{"formula": "pre-reactive complex of the abstraction IrCl3 + SiCl3 → IrCl2 + SiCl4 in the gas phase", "case": "on the quartet potential energy surface", "xc": "ωB97X-D3(BJ)", "entropy at 298 K and 1 bar relative to the separated reactants [J/(mol K)]": -172.2, "Ir-Si distance (additional bond between the two reactants) [Å]": 2.33, "Ir-Si Mayer bond order (additional bond between the two reactants)": 0.90, "total Hirshfeld charge on the first reactant's atoms [e]": -0.09, "net spin population on the first reactant's atoms": 3.01}
{"formula": "reactant complex of the gas-phase protolysis Hf(N(CH3)2)3Cp + HCOOH → Hf(N(CH3)2)2(HCOO)Cp + HN(CH3)2", "case": "singlet state", "xc": "ωB97X-D3(BJ)", "entropy at 298 K and 1 bar relative to the separated reactants [J/(mol K)]": -180.6, "total Hirshfeld charge on the first reactant's atoms [e]": 0.16}
{"formula": "exit-channel complex of the protolysis Nb(CH3O)5(g) + HCOOH(g) → Nb(CH3O)4(HCOO)(g) + CH3OH(g)", "case": "singlet state", "xc": "ωB97X-D3(BJ)", "entropy at 298 K and 1 bar relative to the separated reactants [J/(mol K)]": -187.1, "total Hirshfeld charge on the first reactant's atoms [e]": 0.19}
{"formula": "pre-reactive complex of the abstraction ScBr3 + GeH3 → ScBr2 + GeH3Br in the gas phase", "case": "calculated as a doublet", "xc": "ωB97X-D3(BJ)", "entropy at 298 K and 1 bar relative to the separated reactants [J/(mol K)]": -132.6, "Sc-Ge distance (additional bond between the two reactants) [Å]": 2.88, "Sc-Ge Mayer bond order (additional bond between the two reactants)": 0.47, "total Hirshfeld charge on the first reactant's atoms [e]": -0.21, "net spin population on the first reactant's atoms": 0.36}
{"formula": "complex of RuClF4 with TiCl3F formed when RuF5 and TiCl4 exchange ligands in the gas phase", "case": "on the quartet potential energy surface", "xc": "ωB97X-D3(BJ)", "entropy at 298 K and 1 bar relative to the separated reactants [J/(mol K)]": -159.5, "Ru-Cl distance (additional bond between the two reactants) [Å]": 2.39, "Ru-Cl Mayer bond order (additional bond between the two reactants)": 0.65, "F-Ti distance (additional bond between the two reactants) [Å]": 2.01, "F-Ti Mayer bond order (additional bond between the two reactants)": 0.36, "total Hirshfeld charge on the first reactant's atoms [e]": -0.19}
{"formula": "reactant complex of the gas-phase oxidative addition RhCp + HBr → RhHCpBr", "case": "spin triplet", "xc": "ωB97X-D3(BJ)", "entropy at 298 K and 1 bar relative to the separated reactants [J/(mol K)]": -110.6, "total Hirshfeld charge on the first reactant's atoms [e]": -0.16, "net spin population on the first reactant's atoms": 1.93}
{"formula": "exit-channel complex of the protolysis NiCl2(g) + HI(g) → NiClI(g) + HCl(g)", "case": "spin triplet", "xc": "ωB97X-D3(BJ)", "entropy at 298 K and 1 bar relative to the separated reactants [J/(mol K)]": -105.4, "total Hirshfeld charge on the first reactant's atoms [e]": 0.05, "net spin population on the first reactant's atoms": 1.83}
{"formula": "the reactant complex of the gas-phase ligand exchange GaH(C2H5)2 + BH3 → GaH2(C2H5) + BH2CH2CH3", "case": "singlet", "xc": "ωB97X-D3(BJ)", "entropy at 298 K and 1 bar relative to the separated reactants [J/(mol K)]": -160.7, "Ga-B distance (additional bond between the two reactants) [Å]": 2.22, "Ga-B Mayer bond order (additional bond between the two reactants)": 0.35, "H-B distance (additional bond between the two reactants) [Å]": 1.28, "H-B Mayer bond order (additional bond between the two reactants)": 0.54, "total Hirshfeld charge on the first reactant's atoms [e]": 0.25}
{"formula": "reactant complex of the gas-phase ligand exchange Ti(N(CH3)2)2Cl2 + SiH3N(CH3)2 → Ti(N(CH3)2)3Cl + SiH3Cl", "case": "singlet state", "xc": "ωB97X-D3(BJ)", "entropy at 298 K and 1 bar relative to the separated reactants [J/(mol K)]": -213.5, "total Hirshfeld charge on the first reactant's atoms [e]": -0.09}
{"formula": "the product complex of the gas-phase protolysis Ru(acac)3 + HI → Ru(acac)2I + Hacac", "case": "doublet; Hacac: acetylacetone (enol), acac: acetylacetonate", "xc": "ωB97X-D3(BJ)", "entropy at 298 K and 1 bar relative to the separated reactants [J/(mol K)]": -139.6, "total Hirshfeld charge on the first reactant's atoms [e]": 0.18, "net spin population on the first reactant's atoms": 0.95}
{"formula": "gas-phase adduct of W(NH2)3Br2 with NH3 preceding protonolysis to W(NH2)4Br and HBr", "case": "calculated as a doublet", "xc": "ωB97X-D3(BJ)", "entropy at 298 K and 1 bar relative to the separated reactants [J/(mol K)]": -144.2, "total Hirshfeld charge on the first reactant's atoms [e]": -0.22, "net spin population on the first reactant's atoms": 1.00}
{"formula": "an intermediate of the gas-phase ligand exchange PtH(CH3)(CO)2 + SiH4 → PtH2(CO)2 + SiH3CH3", "case": "singlet, whose only reacting bonds are the old Pt-C and the new Pt-H", "xc": "ωB97X-D3(BJ)", "entropy at 298 K and 1 bar relative to the separated reactants [J/(mol K)]": -140.6, "Pt-Si distance (additional bond between the two reactants) [Å]": 2.36, "Pt-Si Mayer bond order (additional bond between the two reactants)": 0.80, "C-H distance (additional bond between the two reactants) [Å]": 3.78, "C-H Mayer bond order (additional bond between the two reactants)": 0.13, "H-Si distance (additional bond between the two reactants) [Å]": 2.48}
{"formula": "reactant complex of the gas-phase reaction Hf(CH3O)3Cp + SiH(OSiH3)3 → HfH(CH3O)3 + Si(OSiH3)3(cyclo[CHCHCHCHCH])", "case": "singlet; second reactant: a molecular model of a hydride; surface modeled: silica", "xc": "ωB97X-D3(BJ)", "entropy at 298 K and 1 bar relative to the separated reactants [J/(mol K)]": -241.7, "Hf-O distance (additional bond between the two reactants) [Å]": 2.27, "Hf-O Mayer bond order (additional bond between the two reactants)": 0.31, "O-Si distance (additional bond between the two reactants) [Å]": 1.92, "O-Si Mayer bond order (additional bond between the two reactants)": 0.55, "total Hirshfeld charge on the first reactant's atoms [e]": 0.20}
{"formula": "an intermediate of the gas-phase abstraction IrF6 + GeH3 → IrF5 + GeH3F", "case": "triplet, with both the old and the new bonds, off the path", "xc": "ωB97X-D3(BJ)", "entropy at 298 K and 1 bar relative to the separated reactants [J/(mol K)]": -122.8, "total Hirshfeld charge on the first reactant's atoms [e]": -0.39, "net spin population on the first reactant's atoms": 2.00}
{"formula": "reactant complex of the gas-phase abstraction Pt(CH3)2(cod) + O → Pt(cyclo[CH2CH2CHCHCH2CHCHCH])(CH3)2 + OH", "case": "triplet; cod: 1,5-cyclooctadiene", "xc": "ωB97X-D3(BJ)", "entropy at 298 K and 1 bar relative to the separated reactants [J/(mol K)]": -116.3, "Pt-O distance (additional bond between the two reactants) [Å]": 2.10, "Pt-O Mayer bond order (additional bond between the two reactants)": 0.74, "total Hirshfeld charge on the first reactant's atoms [e]": 0.28, "net spin population on the first reactant's atoms": 0.72}
{"formula": "pre-reaction complex of the gas-phase protolysis PtF6 + (CH3)3CNH2 → Pt((CH3)3CNH)F5 + HF", "case": "spin triplet", "xc": "ωB97X-D3(BJ)", "entropy at 298 K and 1 bar relative to the separated reactants [J/(mol K)]": -132.2, "total Hirshfeld charge on the first reactant's atoms [e]": -0.65, "net spin population on the first reactant's atoms": 1.03}
{"formula": "reactant complex of the gas-phase ligand exchange CuCl + Si(CH3)3(N(CH3)2) → Cu(N(CH3)2) + SiCl(CH3)3", "case": "singlet state", "xc": "ωB97X-D3(BJ)", "entropy at 298 K and 1 bar relative to the separated reactants [J/(mol K)]": -165.6, "total Hirshfeld charge on the first reactant's atoms [e]": -0.21}
{"formula": "the reactant complex of the gas-phase abstraction Nb(CH3)3Cl2 + O → Nb(CH2)(CH3)2Cl2 + OH", "case": "triplet", "xc": "ωB97X-D3(BJ)", "entropy at 298 K and 1 bar relative to the separated reactants [J/(mol K)]": -73.1, "Nb-O distance (additional bond between the two reactants) [Å]": 1.67, "Nb-O Mayer bond order (additional bond between the two reactants)": 2.18, "total Hirshfeld charge on the first reactant's atoms [e]": 0.36, "net spin population on the first reactant's atoms": 1.98}
{"formula": "reactant complex of the gas-phase protolysis Nb((CH3)3CN)(N(CH3)2)3 + CH3CH(CH3)OH → Nb(CH3CH(CH3)O)((CH3)3CN)(N(CH3)2)2 + HN(CH3)2", "case": "singlet state", "xc": "ωB97X-D3(BJ)", "entropy at 298 K and 1 bar relative to the separated reactants [J/(mol K)]": -178.2, "total Hirshfeld charge on the first reactant's atoms [e]": 0.06}
{"formula": "reactant complex of the gas-phase ligand exchange Ti(N(CH3)2)3Cp + AlCl3 → Ti(N(CH3)2)2CpCl + Al(N(CH3)2)Cl2", "case": "singlet state", "xc": "ωB97X-D3(BJ)", "entropy at 298 K and 1 bar relative to the separated reactants [J/(mol K)]": -215.6, "total Hirshfeld charge on the first reactant's atoms [e]": 0.36}
{"formula": "the reactant complex of the gas-phase protolysis RhF5I + HI → RhF4I2 + HF", "case": "doublet", "xc": "ωB97X-D3(BJ)", "remark": "spin-contaminated; a ground state's spin is unsure", "entropy at 298 K and 1 bar relative to the separated reactants [J/(mol K)]": -120.0}
{"formula": "an intermediate of the gas-phase ligand exchange Cu(P(CH3)3)(acac) + Al(CH3)3 → Cu(P(CH3)3)(CH3) + Al(acac)(CH3)2", "case": "singlet, with both the old and the new bonds, off the path; acac: acetylacetonate", "xc": "ωB97X-D3(BJ)", "entropy at 298 K and 1 bar relative to the separated reactants [J/(mol K)]": -200.1, "total Hirshfeld charge on the first reactant's atoms [e]": 0.30}
{"formula": "the product complex of the gas-phase ligand exchange Hf(N(CH3)2)4 + SiH2Cl2 → Hf(N(CH3)2)3Cl + SiH2ClN(CH3)2", "case": "singlet", "xc": "ωB97X-D3(BJ)", "entropy at 298 K and 1 bar relative to the separated reactants [J/(mol K)]": -233.4, "N-Si distance (additional bond between the two reactants) [Å]": 2.01, "N-Si Mayer bond order (additional bond between the two reactants)": 0.58, "total Hirshfeld charge on the first reactant's atoms [e]": 0.36}
{"formula": "the reactant complex of the gas-phase ligand exchange SiH3N(CH3)2 + Ga(CH3)3 → SiH2(CH3)(N(CH3)2) + GaH(CH3)2", "case": "singlet", "xc": "ωB97X-D3(BJ)", "entropy at 298 K and 1 bar relative to the separated reactants [J/(mol K)]": -193.1, "N-Ga distance (additional bond between the two reactants) [Å]": 2.19, "N-Ga Mayer bond order (additional bond between the two reactants)": 0.31, "total Hirshfeld charge on the first reactant's atoms [e]": 0.25}